First-principles data

RuPdO4, (010) film, about 10 Å thick ({110} on the underlying tetragonal axes), with N for the outermost O
functional: GGA-PBEsol
DOS within ~0.2 eV of EF: 0.485 states/eV per atom

Hf₃ZrPd₂ in P4mm
functional: optB88-vdW
DOS within ~0.2 eV of EF: 0.714 states/eV per atom

Sr₃Cu₂Ge₃ in Cmcm, (001) face, 7.9 Å film
functional: r²SCAN
DOS within ~0.2 eV of EF: 0.912 states/eV per atom

Y₂NiIn, (110) film, about 7 Å thick (on the ordered crystal's own axes)
functional: GGA-PBEsol
DOS within ~0.2 eV of EF: 0.857 states/eV per atom

Y₂InP in R3̄m
functional: GGA-PBEsol
DOS within ~0.2 eV of EF: 0.512 states/eV per atom
average electron speed at the Fermi level: 4.595 10⁵ m/s
Voigt–Reuss–Hill shear modulus: 30.48 GPa
VRH Young's modulus: 78.92 GPa
elastic tensor component C11: 115.6 GPa
elastic tensor component C12: 34.77 GPa

RuNi₄Al₅ in P4/mmm, (110) face, 8.3 Å film
functional: r²SCAN
DOS within ~0.2 eV of EF: 0.545 states/eV per atom

BaIrO₅ in P1̄, (001) face, 13.2 Å film
functional: GGA-PBEsol
DOS within ~0.2 eV of EF: 0.733 states/eV per atom

HfFeGe in I4/mmm, (100) surface, 3.7 Å film
functional: GGA-PBEsol
DOS within ~0.2 eV of EF: 1.049 states/eV per atom
DOS spin polarization near EF: -9.65 %
largest local spin magnetic moment μ_spin: 1.530 μ_B